formula, system, method, remark, result
clean Co(0001), "W atom (in Cl4W; bonded to 4 Cl, and to 4 Co of the surface) of the adsorbed product of the step WCl5 → WCl4* + Cl*, coverage 1.19 per nm²", r2SCAN on r2SCAN+rVV10 geometries, the program warned about the relaxation's electronic state; the product may have lower forms; may include a change of magnetic state, "Bader charge on core-ionised W, counting the hole's positive charge 1.04 e; site-resolved W spin moment after core-hole creation 1.21 μB; adsorbate Bader electron gain in the core-hole state (overstates charge transfer) 1.28"
a-In–Ga–Zn–O with cation ratio In:Ga:Zn = 4:1:1, "mean spectrum of 8 random O atoms, defect-free, quenched sample 7, 1 eV broadening, energy scale calibrated to ZnO's measured peak", r2SCAN with half a core hole, such values missed their lab check; a learned potential made the glass, oxygen K-edge XAS onset (0.25 Mb cross-section threshold) 531.45 eV; centre of gravity of the oxygen K-edge X-ray absorption spectrum over 528–548 eV 538.47 eV; energy of the 1st of 2 peaks in the oxygen K-edge X-ray absorption spectrum 534.1 eV; O K-edge photoabsorption peak location (no. 2 of 2) 537.8 eV
reaction Cu(P(CH3)3)(acac)* → Cu(CH3C(O)CHC(CH2)O)(P(CH3)3)* + H* on Al-terminated θ-CuAl2(001) precovered with 15.9 Al per nm², "1.83 nm² cell, acac: acetylacetonate", harmonic transition-state theory on rev-vdW-DF2, "this method missed its lab check on clean surfaces' barriers; an adsorbed state may be short-lived; the surface itself rearranges; may be too fast, as any rise to the separated fragments isn't counted", log10 of the forward rate coefficient in s⁻¹ at 200 °C 2.2; log10 of the forward rate coefficient in s⁻¹ at 300 °C 4.2; log10 of the forward rate coefficient in s⁻¹ at 400 °C 5.6
a-In-Zn-O (cation ratio In:Zn = 1:1), "O atom (bonded to 4 In; 3.83 Å from the defect) at an O vacancy holding one H (charge +1; as H on metal; the missing O was bonded to 2 In and 2 Zn; nearest metals Zn at 1.9 Å, In at 2.1 Å, In at 2.2 Å, Zn at 2.3 Å and Zn at 3.0 Å)", r²SCAN, "not checked against measurements; a learned potential made the glass; without the cell's charged background, about 0.2 eV higher per unit of positive charge; with the core hole its sign may differ", initial-state O 1s core-level binding energy shift relative to the O average in the defect-free film -0.16 eV; initial-state oxygen 1s core-electron binding energy minus that of the same atom without the defect 0.02 eV